First-principles data

Rb2TlPo6 (space group Immm)
functional: r2SCAN+rVV10
volume per atom: 42.6 A^3/atom